DFT results

GFN1-xTB (tight binding) run on Mo2W2S7Te (No. 156), -0.8% [11-20] uniaxial strain (remark: doubtful) finished: electron band mass = 0.87 m0
r2SCAN run on K3In2Br5 (No. 139), ε_biax = -3.6% in the (100) plane, all other strains zero finished: electron band mass = 0.33 m0
TPSS run on Ba3SrO4 (No. 65) (remark: doubtful) finished: electron band mass = 0.51 m0
PBEsol run on RaMgBiH (No. 156) finished: electron band mass = 0.23 m0